formula & case & functional & remark & core-level O 1s binding energy (from the vacuum level of the adsorbate-free surface, calibrated to one measured line) [eV] & core-level O 1s binding-energy shift (relative to the substrate's own line) [eV] \\
\hline
hydroxylated anatase TiO$_{2}$(001) slab with 4.7 terminally bound OH per nm² of surface & surface O atom (bonded to H and Ti, and to Al of the adsorbate; donating an H bond to O; 0.1 Å below the adsorbate-free surface's top heavy atom) beside the adsorbed product of the step O-H* + AlMe2(OiPr) → O-AlMe(OiPr)* + CH4, adsorbate coverage of 0.78 per nm² & HSE06 ΔSCF on r2SCAN+rVV10 geometries & its lab check passed, but had no case like this; the real surface's full reconstruction is left out; the product may have lower forms & 537.59 & 1.84 \\